According to DFT (PBEsol), SnPbSeTe in R3m has a calculated band gap of 0.18 eV.

At the DFT (PBE) level, an isolated sheet of Hf2TaSe6 shows a calculated band gap of 0.00 eV.

Measurements on Ba0.5Sr0.5TiO3 (alloy, Pm-3m) find an optical gap of 3.2 eV (film, spin-coated at 8000 rpm on Si(100), annealed 850 C, reflectance Tauc plot). At the DFT (PBEsol) level, ordered Ba0.5Sr0.5TiO3 in Pmm2 shows a calculated band gap of 2.02 eV.

According to LAK, Tl2SbBi in P4/mmm (on the lattice of In2SbBi) has a calculated band gap of 0.00 eV.